Computed values

Mo (Im-3m), Al_Mo-H_i pair, separated by 2.83 Å, 2 host atoms adjacent to both, 4 Mo around H, 108-site supercell; r2SCAN meta-GGA; change in the relaxation volume on pairing: 0.0 Å³; largest displacement of a host atom: 0.08 Å; Bader charge of Al: 1.04 e; shortest Al-Mo distance: 2.75 Å; displacement of Al off the lattice site: 0.02 Å; Bader charge of H: -0.53 e